half-Heusler TaRuSb (111), outermost layer Sb, subsurface Ru, from the bulk band edges
functional: r²SCAN
CBM depth below vacuum: 4.13 eV